| Formula | Space group | Functional | Shear elastic modulus [GPa] | Modulus of elasticity [GPa] |
|---|---|---|---|---|
| ZnMo3S4 | P1, triclinic | r²SCAN | 45 | 116 |
| In4SnTe4 | I-43m, cubic | r²SCAN+rVV10 | 12 | 31 |
| BaSc2TeSe2S | Cmcm, orthorhombic | r²SCAN | 33 | 83 |
| ordered Cd0.5Zn0.5GeP2 | I-4, tetragonal | r²SCAN | 46 | 116 |
| Ni5Ta4O15 | R-3, rhombohedral | r²SCAN | 70 | 186 |
| HfTi2Hg4 | I4mm, tetragonal | r²SCAN | 38 | 102 |
| BaLaPd2 | P4/mmm, tetragonal | r²SCAN | 17 | 46 |
| tetragonal inverse spinel magnesium orthostannate | - | r²SCAN+rVV10 | 75 | 193 |
| SrTm2Se4 | Pnma, orthorhombic | r²SCAN+rVV10 | 33 | 83 |
| NdBiO3 | P4/nmm, tetragonal | r²SCAN+U | 32 | 80 |
| NaZr3O2N2 | R-3m | GGA-PBEsol | 92 | 230 |
| Hf3WC4 | P63/mmc | r²SCAN | 210 | 504 |